LaAg₂Sn₂ (space group P4/nmm, no. 129), In_Sn defect (4-fold site), 12.5% In doping by DFT (r2SCAN) → lattice parameter a 4.602 angstrom, lattice parameter c 11.63 angstrom, doped-site bond distance d_avg, averaged over the 4 nearest neighbours 2.796 angstrom, volume change per atom -0.323 %
Y₂FeIn₈ (space group Cmmm, no. 65), Hg_In defect (site 2 of 3), substituted fraction x = 1/24 by DFT-PBEsol (remark: doubtful) → lattice parameter a 6.395 angstrom, unit-cell edge length b 6.406 angstrom, lattice parameter c 12.03 angstrom, doped-site bond distance d_avg, averaged over the 12 nearest neighbours 3.200 angstrom, volume change per atom 0.373 %
Ga₃Al₅P₈ (space group R3m, no. 160), Pb_Ga defect (site 1 of 3), substituted fraction x = 1/9 by DFT (r2SCAN) → lattice parameter a 3.890 angstrom, lattice parameter c 76.27 angstrom, doped-site bond distance d_avg, averaged over the 4 nearest neighbours 2.667 angstrom, volume change per atom 1.804 %
HfTiSe3Te (space group P3m1) by r2SCAN+D3(BJ) → lattice parameter a 3.697 angstrom, lattice parameter c 12.54 angstrom
Ti₃TaAl₂C₂ (space group P3m1, no. 156), Nb_Ti defect (site 2 of 3), substituted fraction x = 1/12 by DFT (r2SCAN) → lattice parameter a 3.058 angstrom, lattice parameter c 13.79 angstrom, doped-site bond distance d_avg, averaged over the 3 nearest neighbours 2.145 angstrom, volume change per atom 0.274 %
TiIn (space group Pmma, no. 51) by DFT (r2SCAN) → lattice parameter a 4.897 angstrom, unit-cell edge length b 3.020 angstrom, lattice parameter c 5.172 angstrom, ρ 7.062 g/cc, mean nearest-neighbor separation 2.900 angstrom, shortest interatomic contact 2.894 angstrom
Zr₃VIn₂C₂ (space group P3m1, no. 156) by DFT (r2SCAN) → lattice parameter a 3.291 angstrom, lattice parameter c 14.61 angstrom, ρ 7.007 g/cc, mean nearest-neighbor separation 2.435 angstrom, shortest interatomic contact 2.116 angstrom
NiAu₂In (space group P4/mmm, no. 123), Cu_Au defect, substituted fraction x = 1/16 by DFT (r2SCAN) → lattice parameter a 4.013 angstrom, lattice parameter c 4.036 angstrom, doped-site bond distance d_avg, averaged over the 12 nearest neighbours 2.787 angstrom, volume change per atom -1.117 %
AlB2-type VB2 (space group P6/mmm), Na substituting for V, 1 in 8 by DFT (r2SCAN) → lattice parameter a 2.994 angstrom, lattice parameter c 3.073 angstrom, doped-site bond distance d_avg, averaged over the 12 nearest neighbours 2.338 angstrom, volume change per atom 2.309 %
In2Al2P3As (space group Cmm2), Cd substituting for Al, 1 in 8 by DFT (r2SCAN) → lattice parameter a 8.129 angstrom, unit-cell edge length b 8.157 angstrom, lattice parameter c 5.760 angstrom, doped-site bond distance d_avg, averaged over the 4 nearest neighbours 2.570 angstrom, volume change per atom 1.302 %
Mn₂Fe₅Co (space group I4/mmm, no. 139), Al_Co defect, substituted fraction x = 1/4 by DFT (r2SCAN) → lattice parameter a 5.845 angstrom, lattice parameter c 5.782 angstrom, doped-site bond distance d_avg, averaged over the 8 nearest neighbours 2.628 angstrom, volume change per atom 0.468 %
C54 TiSi₂, Sb_Ti defect, substituted fraction x = 1/12 by DFT (r2SCAN) → lattice parameter a 4.782 angstrom, unit-cell edge length b 8.318 angstrom, lattice parameter c 8.661 angstrom, doped-site bond distance d_avg, averaged over the 10 nearest neighbours 2.880 angstrom, volume change per atom 2.873 %
W₃MoS₇Se (space group Pm, no. 6), Br_S defect (site 6 of 7), substituted fraction x = 1/28 by r2SCAN+rVV10 → lattice parameter a 5.520 angstrom, unit-cell edge length b 3.188 angstrom, lattice parameter c 12.58 angstrom, doped-site bond distance d_avg, averaged over the 3 nearest neighbours 2.620 angstrom, volume change per atom 0.063 %
AgHS (space group Ama2, no. 40) by DFT (r2SCAN) → lattice parameter a 6.039 angstrom, unit-cell edge length b 6.260 angstrom, lattice parameter c 5.660 angstrom, ρ 4.375 g/cc, mean nearest-neighbor separation 1.743 angstrom, shortest interatomic contact 1.346 angstrom
La3Au2Ag3 (space group P31m), Pd substituting for Au, 1 in 6 by DFT (r2SCAN) → lattice parameter a 7.589 angstrom, lattice parameter c 4.069 angstrom, doped-site bond distance d_avg, averaged over the 9 nearest neighbours 3.041 angstrom, volume change per atom -0.646 %
Cd11CuZn2S2Te12 (space group P1) by DFT (r2SCAN) → lattice parameter a 7.764 angstrom, unit-cell edge length b 8.876 angstrom, lattice parameter c 14.28 angstrom